Simulation summary

Fe(SeO4)F [P-1] by r²SCAN+U => magnetic moment 0.00 μ_B/atom